compound  space group  measured  theory  ΔEf [eV per atom]
scandium nitride (Sc2N)  R-3m  -  r2SCAN meta-GGA  -1.42
manganese oxide (MnO)  P42/mnm  MnO (Fm-3m): formation enthalpy -96 kcal/mol, or -2.08 eV/atom (298 K)  PBE+U  -2.00